DFT results

DFT (r2SCAN) run on tetragonal Co2InZr2 (space group #127), dilute solid solution of aluminum (remark: it replaces Co) finished: heat of solution at saturation = 0.75 eV, change of volume = 6.0 Å³ per solute atom
DFT (r2SCAN) run on orthorhombic AlNZr3 (space group #63), dilute solid solution of iron (remark: it replaces Al) finished: heat of solution at saturation = 0.54 eV, change of volume = -3.2 Å³ per solute atom, solute moment = 2.8 μB
DFT (r2SCAN) run on MnB (space group Cmcm), dilute Si solute (remark: it replaces B) finished: heat of solution at saturation = 1.58 eV, change of volume = 8.6 Å³ per solute atom
DFT (r2SCAN) run on hexagonal GeLiTb (space group #189), dilute solid solution of chromium (remark: it replaces Li; 4f moments left out) finished: heat of solution at saturation = 0.18 eV, change of volume = 0.5 Å³ per solute atom, solute moment = 3.7 μB
DFT (r2SCAN) run on rhombohedral Ir3Se8 (space group #148), dilute N_Se finished: heat of solution at saturation = 2.74 eV, change of volume = -11.0 Å³ per solute atom
DFT (r2SCAN) run on CrB-type YGe (space group Cmcm), dilute As solute (remark: it replaces Ge) finished: heat of solution at saturation = 1.07 eV, change of volume = 0.6 Å³ per solute atom
DFT (r2SCAN) run on Rh2Al5 (space group P63/mmc), dilute Ru solute (remark: it replaces Rh) finished: heat of solution at saturation = 0.15 eV, change of volume = 0.5 Å³ per solute atom
DFT (r2SCAN) run on Heusler Co2MnGa (space group Fm-3m), dilute Bi solute (remark: it replaces Ga) finished: heat of solution at saturation = 1.61 eV, change of volume = 11.7 Å³ per solute atom
DFT (r2SCAN) run on monoclinic Fe6Ge5 (space group #12), dilute solid solution of tantalum (remark: it replaces Fe) finished: heat of solution at saturation = 0.33 eV, change of volume = 9.8 Å³ per solute atom
DFT (r2SCAN) run on orthorhombic BCo3 (space group #62), dilute solid solution of iridium (remark: it replaces Co) finished: heat of solution at saturation = 0.02 eV, change of volume = 4.4 Å³ per solute atom, solute moment = 0.3 μB
DFT (r2SCAN) run on orthorhombic Au4La2Rh3 (space group #69), dilute solid solution of copper (remark: it replaces Rh) finished: heat of solution at saturation = -0.18 eV, change of volume = -3.0 Å³ per solute atom
DFT (r2SCAN) run on perovskite AlNTi3, dilute solid solution of copper (remark: it replaces Al) finished: heat of solution at saturation = 0.04 eV, change of volume = -2.8 Å³ per solute atom